Simulation summary

zinc-blende GaAs in F-43m, Zr on Ga's site, charge 0, spin 1/2, about D2 symmetry, nucleus: Ga with 4 As at 2.45 Å, 8.03 Å from the atom with the most spin, mean of 4 alike
functional: r²SCAN on HSE06 geometries
remark: another electronic state than HSE06's
site spin magnetisation (Voronoi-cell integration): 0.000 electrons

fluorinated wurtzite ZnO(10-10), with 11.9 F per nm², surface Zn atom (bonded to 2 O and F, and to 2 F of the adsorbate; 2.5 Å below the adsorbate-free surface's top heavy atom) beside reacted NF3 (split into NO (with O from the slab, with no bond to the surface) and 3 × F (on Zn)), coverage 0.75 per nm²
functional: r²SCAN ΔSCF on r²SCAN+rVV10 geometries
remark: its lab check passed, but had no case like this; the surface is metastable, as it has a lower form; its calibration, in a metal, may not carry over; other products may be lower
Zn 2p3/2 core-level binding energy (CLBE, from the surface's pre-adsorption vacuum level, aligned to one measured peak): 1028.67 eV

gaseous NbF5(NCMe), name: (acetonitrile)pentafluoroniobium
functional: ωB97X-D3(BJ)
largest fluorine–niobium–nitrogen bond angle: 180 degrees

hexagonal Ru in P6₃/mmc, interstitial N paired with F sitting off-centre in the Ru vacancy, supercell of 96 sites, pair distance 4.24 Å, 1 shared host neighbour, F with 5 and N with 5 neighbouring Ru
functional: r²SCAN
remark: not checked against measurements; may include binding to the vacancy beside F; the interaction reaches far, so further shells and periodic images may matter
binding energy E_b (positive values indicate an attractive interaction): 0.332 eV

interstitial Ti in amorphous Al₃O₃N, charge 0, mean over cells
functional: HSE06 on r²SCAN geometries
remark: not checked against measurements; a learned potential made the glass; charge or spin leaves the guest in some cells; an electronic state is unsure
E_m (10 Å, from lowest-energy site): 3.21 eV

amorphous InGaZnO_x (In/Ga/Zn molar ratio 1/2/1), O atom (bonded to 1 In, 1 Ga and 1 Zn; 2.70 Å from the defect) at an O vacancy (charge +2; the missing O was bonded to 1 In and 2 Ga; nearest metals In at 2.4 Å, Ga at 2.4 Å, Zn at 2.7 Å, Zn at 2.8 Å and Zn at 3.0 Å)
functional: r²SCAN
remark: not checked against measurements; a learned potential made the glass; without the cell's charged background, about 0.2 eV higher per unit of positive charge; with the core hole its sign may differ
O 1s binding energy shift in the initial-state approximation, relative to the O mean in the pristine film: -0.06 eV
defect-induced initial-state shift in the O 1s binding energy of the same atom: -0.04 eV

glassy In₂O₃, In atom (bonded to 6 O at 2.06 to 2.34 Å) (the higher in coupling of 2 such), defect-free, quenched sample 6
functional: LAK on r²SCAN geometries
remark: such values missed their lab check, which had only other elements; a learned potential made the glass
indium-115 quadrupolar coupling C_Q: 180 MHz

hydroxylated monoclinic ZrO₂(001) (bridging OH density 7.5 nm⁻²), band of the antisymmetric C-H stretch of CH3 bonded to Si (6 modes per cell) at the reacting site after the step O-H* + SiMe3(NMe2) → O-SiMe3* + HNMe2, 1.1 nm² cell
functional: GGA-PBEsol
remark: not checked against measurements; the product may have lower forms
absolute IR intensity A per cell (E-field perpendicular to the surface): 12 km/mol

α-cristobalite SiO2(101) with 4.9 single silanols per nm², band of the O-H stretch of OH bonded to Ru and Si (one mode per cell) at the reacting site after the step O-Ru(C5H5)* + HCOOH → O-Ru(O2CH)* + CpH (earlier: RuCp2 binds at O-H and loses Cp as CpH), 1.6 nm² cell
functional: GGA-PBEsol
remark: the product may have lower forms
average length of the bonds undergoing the stretching vibration: 0.975 Å

wurtzite GaN in P63mc, Sn on Ga's site next to a vacancy of Ga, charge 0, spin 1, about Cs symmetry, nucleus: Ga with 4 N at 1.92 to 1.95 Å, 1.93 Å from the atom with the most spin, mean of 2 alike
functional: HSE06
⁶⁹Ga quadrupolar coupling constant C_Q: 10.4 MHz
η_EFG: 0.88
site spin magnetisation (Voronoi-cell integration): -0.002 electrons
spin-up minus spin-down s occupation in the atom's PAW sphere: -0.006 electrons
PAW-sphere p spin population of the atom: -0.011 electrons
integrated d spin density inside the atomic PAW sphere: 0.010 electrons

a-InGaO (In:Ga = 1:2), Ga atom (bonded to 5 O at 1.86 to 2.06 Å) (the lower in coupling of 2 such), defect-free, quenched sample 8
functional: r²SCAN with semicore states
remark: such values missed their lab check; a learned potential made the glass
quadrupole interaction constant C_Q of the ⁷¹Ga nucleus: -15.7 MHz

a-InGaO (In:Ga = 1:1), O atom (bonded to 1 In and 2 Ga; 3.38 Å from the defect) at interstitial H (charge -1; as H on metal; nearest metals Ga at 1.8 Å, In at 2.1 Å, In at 2.3 Å, In at 3.0 Å and Ga at 3.3 Å)
functional: r²SCAN
remark: not checked against measurements; a learned potential made the glass; usually not the lowest form at this charge; without the cell's charged background, about 0.2 eV higher per unit of positive charge; with the core hole its sign may differ
O 1s binding energy shift in the initial-state approximation, relative to the O mean in the pristine film: -0.78 eV
defect-induced initial-state shift in the O 1s binding energy of the same atom: -0.36 eV

bare Cu(110) slab, O atom (in OH; bonded to H, and to 2 Cu of the surface) of the adsorbed product of the step H2O → OH* + H* (H2O dissociates at a bond to H), coverage 0.93 per nm²
functional: PBEsol ΔSCF on r²SCAN+rVV10 geometries
remark: the product may have lower forms
binding energy of the O 1s photoemission line (zero at the Fermi level, calibrated using one measured line): 530.58 eV

(112̄0) 180° domain wall in wurtzite CuBr, the armchair inversion boundary
functional: LDA on r²SCAN+rVV10 geometries
remark: not checked against measurements; the functionals may have ended in unlike forms of the wall; a lower form on the path isn't counted
areal energy density of the domain wall: -11.1 mJ/m²

Al vacancy in the interfacial region of pseudomorphic Al₀.₅Ga₀.₅N on GaN(0001), 1.6 Å into the Al0.5Ga0.5N from interface 1, the Ga face, (0001), of GaN against Al0.5Ga0.5N, at a site bonded to 4 N
functional: HSE06
remark: one site in one model; the defect moves or rebonds away from this site; this method missed its lab check
Fermi-contact term A_iso for N-14, atom of highest spin density, q = +2: 54.0 MHz

amorphous In-Ga-Zn oxide (In:Ga:Zn = 1:4:1), Ga atom (bonded to 4 O; to 5 O without the defect; 2.05 Å from the defect) at an O vacancy (charge +2; the missing O was bonded to 2 Ga and 1 Zn; nearest metals Ga at 2.0 Å, Ga at 2.3 Å, Ga at 2.6 Å, Zn at 2.7 Å and In at 3.4 Å)
functional: r²SCAN
remark: such values missed their lab check; a learned potential made the glass; includes a lasting rearrangement of the glass
quadrupole interaction constant C_Q of the ⁷¹Ga nucleus: 25.1 MHz
quadrupolar asymmetry: 0.21